Calculated properties

crystal	space group	system	method	remark	energy of formation [eV]
Ca4Cu	Pm-3m	neutral O interstitial, 40-atom cell, Cu-rich	PBEsol	doubtful	-5.3
BiGeSbTe4	P2	neutral Bi_Te (next to 1 Bi, 1 Ge and 2 Sb), 28-atom cell, from the pure elements	r2SCAN	-	0.6
Ca2Pt3RhSn4	P-4m2	neutral V_Sn (site 1 of 3), 30-atom cell, from the pure elements	r2SCAN+SOC	doubtful: it includes the strain energy of another functional's geometry	1.6
InGaB2P4	Amm2	neutral Ga interstitial, 32-atom cell, from the pure elements	HSE06	doubtful: it includes the strain energy of another functional's geometry	3.3
MnNa2Se4Si	P-4	neutral V_Na (site 1 of 3), 32-atom cell, from the pure elements	r2SCAN	-	2.6
MgO8Sc4Zn	R3m	neutral V_O (next to 3 Sc and 1 Zn), 28-atom cell, from the pure elements	r2SCAN+D3(BJ)-ATM	-	6.3
Mn2Fe3PtNi2	Pm	neutral Fe-on-Pt antisite, 32-atom cell, from the pure elements	r2SCAN+rVV10	doubtful: it includes the strain energy of another functional's geometry	1.3
Mo2TaW	P4/mmm	neutral V_Mo, 32-atom cell, from the pure elements	OFR2	doubtful: it includes the strain energy of another functional's geometry	3.9
ScSiZr	P-62m	neutral Sc_Si (next to 6 Sc and 3 Zr), 27-atom cell, from the pure elements	PBEsol	-	3.6
N4TaW3	Pmm2	neutral V_N (site 3 of 4), 32-atom cell, from the pure elements	r2SCAN+D3(BJ)-ATM+SOC	doubtful: it includes the strain energy of another functional's geometry	1.5
RuCo3Ge3Si	R3	neutral Ge vacancy, 32-atom cell, from the pure elements	r2SCAN+rVV10	doubtful: it includes the strain energy of another functional's geometry	1.3
NaAlSe2	I-42d	neutral Al-on-Na antisite, 32-atom cell, from the pure elements	PET-OMat-S (machine-learned potential)	-	2.8